Calculated properties

| Crystal | Symmetry | Method | net spin moment [Bohr magnetons per atom] |
|---|---|---|---|
| CaTlNiO4 | P212121 | r2SCAN | 0.00 |